formula; symmetry; method; average electron effective mass [m_0]
BaScBS4; P21/m, #11; DFT (r2SCAN); 1.20
K3YAs2O6; P-3m1, #164; DFT (r2SCAN); 1.30
KBaSeBr; P4/mmm, #123; r2SCAN+rVV10; 0.47
KLi2PbF8; P-1, #2; DFT (r2SCAN); 8.30
CdGeN2 (cadmium germanium nitride); I-42d, #122; DFT (r2SCAN); 0.15
Sc3Cu3Bi4; I-43d, #220; DFT (r2SCAN); 0.49
GdCdTiSbO7; Imma, #74; DFT (r2SCAN); 2.20
CsRb4P4; C2/m; r2SCAN+rVV10; 0.87